Calculated properties

With r²SCAN, we obtain for Cu_{Mg} (10-fold site) in Mg₅YPt (space group Cmcm) (1-in-30 replacement) an energy of substitution of 0.4 eV. With vdW-DF2, we obtain for Cr substituting for V in SrV2O5 (space group Pmmn) (1 in 8) (remark: doubtful: it includes the strain energy of another functional's geometry) an energy of substitution of 1.8 eV. With r²SCAN, we obtain for Ag substituting for Zn in FrZnAs (space group P-6m2) (1 in 12) an energy of substitution of 1.0 eV. With PBEsol, we obtain for Te_{S} (site 1 of 2) in Cu₂CdSiS₃Se (space group Cm) (1-in-12 replacement) an energy of substitution of 1.2 eV. With r²SCAN, we obtain for Cd_{Mg} (8-fold site) in Mg₄Au₅Cu (space group P4/mmm) (1-in-16 replacement) an energy of substitution of 0.8 eV. Calculations on S_{I} in ordered ZrI₀.₅Br₂.₅ (space group Amm2) (1-in-4 replacement) with r2SCAN+D3(BJ)-ATM yield an energy of substitution of -0.5 eV. With r²SCAN, we obtain for Pb_{In} (site 2 of 2) in TlInBr₃ (space group R3) (1-in-6 replacement) an energy of substitution of 0.2 eV. With HSE06, we obtain for Ti substituting for Sc in ScZr3O (space group Pm-3m) (1 in 8) an energy of substitution of -0.1 eV. Calculations on W substituting for Ru in RuB2 (space group Pmmn) (1 in 8) with optB88-vdW (remark: doubtful: it includes the strain energy of another functional's geometry) yield an energy of substitution of -0.4 eV. With r²SCAN, we obtain for Ge substituting for Si in HfNi2Si2 (space group I4/mmm) (1 in 18) an energy of substitution of 0.7 eV. Calculations on Fe_{Ir} in MgIrP (space group P2₁/c) (1-in-8 replacement) with PET-OMat-S (machine-learned potential) yield an energy of substitution of 0.7 eV. With r²SCAN, we obtain for Au_{Hg} (next to 4 Te) in ordered HgSe₀.₂Te₀.₈ (space group I-4) (1-in-15 replacement) an energy of substitution of 0.7 eV.